At the HSE06 level, SnNb3S6 (P6322) (r2SCAN structure) shows an average Fermi velocity of 4.54 ×10⁵ m/s. According to LAK, Bi3In5 (I4/mcm, tetragonal) (r2SCAN structure) (remark: without dispersion, so weakly bound layers or chains may lie too far apart) has an average Fermi velocity of 6.49 ×10⁵ m/s.